triclinic Ba₄MnNi₃As₄N₂ (P1) by r²SCAN (remark: doubtful) => average volume per atom 21.5 A^3/atom
tetragonal ScIr₂NiB (P4/mmm), V_B⁰, 30-atom cell by PBEsol => mean density of states in a window of roughly ±0.4 eV centred on EF 0.524 states/eV per atom
monoclinic Ca₂Pd₆Sb (C2/m) by HSE06 (remark: doubtful: it includes the strain energy of another functional's geometry) => heat of formation -0.75 eV per atom
tetragonal Pd₃Se (I4̄), (1 1 0)-oriented surface, 14.3 Å film by LDA => electron work function 4.90 eV
cubic TaRhCu₄ (F4̄3m), Pd_Cu, 25% Pd by r²SCAN => a-axis lattice constant 6.840 Å, avg. dopant–NN distance (6 neighbors) 2.441 Å, relative change in volume per atom 6.032 %
monoclinic Pd₄Au₃In₂ (C2/m) by MVS => mean density of states in a window of roughly ±0.2 eV centred on EF 0.292 states/eV per atom
tetragonal Nb₄VMn₅ (P4/mmm) by HSE06 => computed Eg 0.00 eV
trigonal SnPt₃SSe₇ (P3m1), V_Pt⁰ (site 1 of 3), 36-atom cell, from the pure elements by r²SCAN (remark: doubtful: it includes the strain energy of another functional's geometry) => E_form 3.48 eV
tetragonal Ca₄BiTe₂I (I4/mmm), (1 0 0)-oriented surface, 15.8 Å film by r²SCAN => surface energy 0.34 J m⁻²
AgNi2GaF8 (Cmmm), neutral F vacancy (3-fold site), 24-atom cell by rMS-RPBEl => net spin magnetization integrated over the cell 7 μB, largest atomic spin magnetic moment 1.719 μB
Ac4CoCl5 (Immm), (100) surface, 6.0 Å film by vdW-DF2 => mean density of states in a window of roughly ±0.2 eV centred on EF 0.304 states/eV per atom
Ge2Mg2S3Te (Cm) by HSE06+BSE => median optical transition energy 3.726 eV